{"compound": "vanadium gallium carbide V2GaC", "space_group": "P6_3/mmc", "system": "under uniaxial strain of -0.5% in the [1-100] direction", "method": "r²SCAN", "density of electronic states g(E) within roughly 0.2 eV on either side of the Fermi level [states/eV per atom]": 0.564, "energy relative to the unstrained structure [meV atom⁻¹]": 0.277, "uniaxial stress (+ tensile, − compressive) [GPa]": -1.514}
{"compound": "CrFe2Ni9 intermetallic", "space_group": "P4/mmm", "method": "GGA-PBEsol", "density [g/cm3]": 9.015, "average nearest-neighbor distance [Å]": 2.465, "lattice parameter along the a axis [Å]": 3.486, "c-axis length [Å]": 10.49, "average distance from the Fe site to its 12 nearest neighbors [Å]": 2.468}
{"compound": "TaVPd intermetallic", "space_group": "P4mm", "system": "3 GPa", "method": "r²SCAN", "volume strain εV [%]": -1.431}
{"compound": "ordered Mg3PdAl0.5Ga0.5", "space_group": "Pmm2", "system": "under uniaxial strain of -1% in the [010] direction", "method": "DFT-LDA", "density of electronic states g(E) within roughly 0.2 eV on either side of the Fermi level [states/eV per atom]": 0.369}
{"compound": "PtO2", "space_group": "Pa-3", "system": "-1.2% biaxial strain in the (111) plane", "method": "mBEEF", "atomic volume [Å3/atom]": 9.7}
{"compound": "SrIr3In2 intermetallic", "space_group": "P6/mmm", "method": "SevenNet-0 (machine-learned potential)", "atomic volume [Å3/atom]": 20.8}
{"compound": "Ta5Re3 intermetallic", "space_group": "P4/mmm", "method": "r²SCAN", "density [g/cm3]": 18.28, "average nearest-neighbor distance [Å]": 2.754, "lattice parameter along the a axis [Å]": 3.198, "c-axis length [Å]": 13.00, "average distance from the Re site to its 8 nearest neighbors [Å]": 2.757}
{"compound": "BaAu2Al2", "space_group": "P4/nmm", "system": "at 0.5 GPa", "method": "DFT-LDA", "reflectivity at 589 nm [%]": 66.28, "refractive index at 589 nm": 1.872, "imaginary part of the refractive index at 589 nm": 3.736, "refractive index at 193 nm": 0.947, "imaginary part of the refractive index at 193 nm": 1.640}
{"compound": "PtCu2Al3 intermetallic", "space_group": "P-3m1", "method": "r²SCAN", "C33 [GPa]": 305.7, "C44 [GPa]": 48.83, "polycrystalline Poisson's ratio ν (Hill average)": 0.362, "speed of sound (longitudinal, polycrystalline) [km s⁻¹]": 5.181, "isotropic aggregate VS [km s⁻¹]": 2.408, "Debye temperature from elastic wave velocities [K]": 339.8}
{"compound": "tungsten aluminum molybdenum carbide WAl2Mo2C5", "space_group": "R3m", "method": "PET-OMAD-S (machine-learned potential)", "C44 [GPa]": 75.49, "polycrystalline Poisson's ratio ν (Hill average)": 0.334, "speed of sound (longitudinal, polycrystalline) [km s⁻¹]": 6.916, "isotropic aggregate VS [km s⁻¹]": 3.452, "Debye temperature from elastic wave velocities [K]": 535.5}
{"compound": "SnGe11", "space_group": "C222", "system": "-0.5% biaxial strain in the (010) plane", "method": "r²SCAN", "energy relative to the unstrained structure [meV atom⁻¹]": 0.584, "average in-plane stress (σxx + σyy)/2 (tensile > 0) [GPa]": -0.595}
{"compound": "Ga4Al4P5As3", "space_group": "Pmm2", "system": "at 8 GPa", "method": "PBE0", "computed band gap [eV]": 2.57}
{"compound": "cubic spinel Ga2ZnO4", "system": "(001) biaxial strain, ε = +1.5%", "method": "M08-HX", "computed band gap [eV]": 7.86}
{"compound": "TaNiGa intermetallic", "space_group": "Cmcm", "method": "rSCAN", "remark": "doubtful: it includes the strain energy of another functional's geometry", "formation enthalpy [eV per atom]": -0.31}
{"compound": "Ga4AlAsSb4", "space_group": "Imm2", "method": "PET-OMat-S (machine-learned potential)", "atomic volume [Å3/atom]": 28.8}
{"compound": "SnZrSe4", "space_group": "C2/m", "method": "revTPSS", "computed band gap [eV]": 0.00}